Simulation summary

PET-OMat-S (machine-learned potential) predicts that YNiAlGa [Cmc2$_1$] has a bulk modulus of 89 GPa.
PBEsol predicts that La3Cu2 [I4/mmm] has a bulk modulus of 41 GPa.
PET-MAD-S 1.6 (machine-learned potential) predicts that Na2MgGeS4 [I-42m] has a bulk modulus of 34 GPa.
SevenNet-0 (machine-learned potential) gives Ir$_4$CoAl$_5$ [P4/mmm] a bulk modulus of 193 GPa.
PET-OMat-S (machine-learned potential) predicts that Sr$_8$Sn$_3$GeP$_8$ [P1] has a bulk modulus of 38 GPa.
PET-OMat-S (machine-learned potential) gives Zr$_2$PbP [P6$_3$/mmc] a bulk modulus of 93 GPa.
HSE06 predicts that Pb$_3$CdBi [P2$_1$/m] has a bulk modulus of 30 GPa.
rVV10 predicts that Pt3Ni4Cu [I4/mmm] has a bulk modulus of 195 GPa.
PBEsol gives Sc$_3$As$_2$S [P-3m1] a bulk modulus of 96 GPa.
PET-OMat-S (machine-learned potential) gives V$_6$MoFe [P4/mmm] a bulk modulus of 198 GPa.
PBEsol gives Ca2Pd3Ga [R-3m] a bulk modulus of 99 GPa.
r2SCAN gives V$_7$Ru [Im-3m] a bulk modulus of 216 GPa.
rVV10 gives C34H24Se2 [C2/c] a bulk modulus of 15 GPa.
MACE-MPA-0 (machine-learned potential) predicts that Zr$_3$Pt$_4$Sb$_2$As$_2$ [I-42m] has a bulk modulus of 113 GPa.
PET-OMat-S (machine-learned potential) gives V$_4$CrMn$_3$ [P4/mmm] a bulk modulus of 220 GPa.
r2SCAN predicts that FeAlGe [P4/nmm] has a bulk modulus of 145 GPa.
PET-OMat-S (machine-learned potential) gives Fe4GaAlN2 [P-6m2] a bulk modulus of 147 GPa.
r2SCAN+rVV10 predicts that HfPtS$_2$Se$_2$ [Cm] has a bulk modulus of 35 GPa.
HSE06 gives Sr$_2$BiI [R-3m] a bulk modulus of 21 GPa.
PET-MAD-S 1.6 (machine-learned potential) gives CaAlCl$_6$ [Fm-3m] a bulk modulus of 30 GPa.
PET-OMAD-S (machine-learned potential) gives Cd3SeTe2 [C222] a bulk modulus of 49 GPa.
HSE06 predicts that Fe$_2$Pd$_3$Ni$_3$ [Pmmm] (remark: doubtful: it relaxed to a cell whose proportions differ from the given one's by over 8%) has a bulk modulus of 146 GPa.
PET-MAD-S 1.6 (machine-learned potential) predicts that Pb4Sn4SeSTe6 [P-1, No. 2] has a bulk modulus of 41 GPa.
MACE-MPA-0 (machine-learned potential) gives CuHg$_2$GaSe$_3$S [Cc] a bulk modulus of 48 GPa.
r2SCAN predicts that TiIrCu4 [F-43m] has a bulk modulus of 202 GPa.
PBEsol gives HfNb$_3$N$_2$ [P4mm] a bulk modulus of 220 GPa.
PET-OMat-S (machine-learned potential) predicts that Ga6TeSSe [Cm] has a bulk modulus of 26 GPa.
MACE-MPA-0+D3(BJ) (machine-learned potential) gives MgZnGeO$_4$ [Cm] a bulk modulus of 149 GPa.
PBEsol gives Zr2ZnN [Cmcm] a bulk modulus of 153 GPa.
PBEsol gives ScOs$_2$Ge$_2$ [I4/mmm] a bulk modulus of 173 GPa.
HSE06 gives Zr$_2$CoNiSi$_2$ [C2/m] a bulk modulus of 183 GPa.
EAM (force field) gives Pt2Ni3 [I4/mmm] a bulk modulus of 197 GPa.